Compound & System & Theory & Remark & Result \\
\hline
baddeleyite-type HfO2 & Hf-site Lu paired with Hf-site Ta, charge -1, spin 1/2, about C1 symmetry, nucleus: O with 3 Hf at 2.11 to 2.27 Å and 1 Ta at 2.20 Å, 2.2 Å from the atom with the most spin & DD-PBE0 on HSE06 geometries & the sign means little, as η is near 1 & quadrupole coupling eQVzz/h of ¹⁷O 1.10 MHz \\
zircon-type HfSiO4 & Hf-site Bi, charge 0, spin 1/2, about D2d symmetry, nucleus: O with 1 Si at 1.62 Å and 2 Hf at 2.09 to 2.29 Å, 4.57 Å from the atom with the most spin, mean of 4 alike & HSE06 & the sign means little, as η is near 1 & quadrupole coupling eQVzz/h of ¹⁷O -2.86 MHz; field-gradient asymmetry η 0.92 \\